crystal  system  method  remark  lower limit of log_10[R_uptake(Ru(0001))/R_uptake(SiO2)] at 150 °C  lower limit of log_10[R_uptake(Ru(0001))/R_uptake(SiO2)] at 250 °C  lower limit of log_10[R_uptake(Ru(0001))/R_uptake(SiO2)] at 350 °C  orders of magnitude by which uptake on Ru(0001) is faster than on SiO2 at 150 °C, upper limit  orders of magnitude by which uptake on Ru(0001) is faster than on SiO2 at 250 °C, upper limit  orders of magnitude by which uptake on Ru(0001) is faster than on SiO2 at 350 °C, upper limit
bare Ru(0001) vs. a-SiO2 (4.1 OH/nm²)  initial uptake of tricarbonyl(1,3-cyclohexadiene)ruthenium after the inhibitor 3-hexyne (100 Pa; a full layer wherever it stays), precursor at 10 Pa  transition-state theory on rev-vdW-DF2//r2SCAN+rVV10 (no better than guessing on published processes)  this method missed its lab check on sticking probabilities; first steps on ideal surfaces, not a film's selectivity; one patch of a glass that a learned potential made; the limits are for a further step that takes 1 s or no time; the slab has a lower form; this approach missed its lab check on selectivity; uptake on Ru(0001) is rough; uptake on SiO2 may be too low  -18.4  -15.3  -13.8  -9.1  -6.0  -6.1